Simulation summary

When B2 CoGa (110) is calculated with DFT-r2SCAN, the r2SCAN molecular adsorption energy of H2O is -0.33 eV.
When B35 FeGe (0001) is calculated with DFT-r2SCAN, the r2SCAN molecular adsorption energy of H2O is -0.17 eV.
We ran DFT-r2SCAN on the (001) surface of Sr2Cu9Al (Cmmm) and found that its r2SCAN molecular adsorption energy of H2O is -0.69 eV.
We ran DFT-r2SCAN on NiPtGe2 (011) (P2_1/m) and found that its r2SCAN molecular adsorption energy of H2O is -0.27 eV.
We ran DFT-r2SCAN on the (010) surface of NbRuB3 (Cmcm) and found that its r2SCAN molecular adsorption energy of H2O is -0.54 eV.
We ran DFT-r2SCAN on ZrCoGa (11-21) (P-62m) and found that its r2SCAN molecular adsorption energy of H2O is -1.05 eV.
We ran DFT-r2SCAN on the (001) surface of CeRuAsN (P4/nmm) and found that its r2SCAN molecular adsorption energy of H2O is -0.68 eV.
When the (001) surface of Ti3W2Re3 (Immm) is calculated with DFT-r2SCAN, the r2SCAN molecular adsorption energy of H2O is -0.65 eV.
We ran DFT-r2SCAN on Co3B (110) (Pnma) and found that its r2SCAN molecular adsorption energy of H2O is -0.76 eV.
When the (010) surface of CuGe2As3 (Cc) is calculated with DFT-r2SCAN, the r2SCAN molecular adsorption energy of H2O is -0.66 eV.
When L12 Zr3Al (100) is calculated with DFT-r2SCAN, the r2SCAN molecular adsorption energy of H2O is -0.87 eV.
We ran DFT-r2SCAN on NaZn4As3 (10-14) (R-3m) and found that its r2SCAN molecular adsorption energy of H2O is -0.59 eV.
We ran DFT-r2SCAN on WC-type CrC (11-21) and found that its r2SCAN molecular adsorption energy of H2O is -0.89 eV.
We ran DFT-r2SCAN on A15 Nb3Ge (211) and found that its r2SCAN molecular adsorption energy of H2O is -1.00 eV.
We ran DFT-r2SCAN on the (001) surface of Ta4N5 (I4/m) and found that its r2SCAN molecular adsorption energy of H2O is -0.85 eV.
We ran DFT-r2SCAN on the (110) surface of Co2ZnSi (Fm-3m) and found that its r2SCAN molecular adsorption energy of H2O is -0.32 eV.
When ScCoSn (101) (Pnma) is calculated with DFT-r2SCAN, the r2SCAN molecular adsorption energy of H2O is -0.98 eV.
We ran DFT-r2SCAN on NbW4 (40-1) (C2/m) and found that its r2SCAN molecular adsorption energy of H2O is -0.82 eV.
We ran DFT-r2SCAN on the (310) surface of MnSc2Se4 (Fd-3m) and found that its r2SCAN molecular adsorption energy of H2O is -1.27 eV.
We ran DFT-r2SCAN on Ti5Se4 (110) (I4/m) and found that its r2SCAN molecular adsorption energy of H2O is -0.76 eV.
When the (001) surface of Zr2Te (C2/m) is calculated with DFT-r2SCAN, the r2SCAN molecular adsorption energy of H2O is -0.77 eV.
We ran DFT-r2SCAN on UCoAl (11-21) (P-62m) and found that its r2SCAN molecular adsorption energy of H2O is -0.72 eV.
When Li5In4 (0001) (P-3m1) is calculated with DFT-r2SCAN, the r2SCAN molecular adsorption energy of H2O is -0.68 eV.
When NiAs-type PtSb (10-10) is calculated with DFT-r2SCAN, the r2SCAN molecular adsorption energy of H2O is -0.20 eV.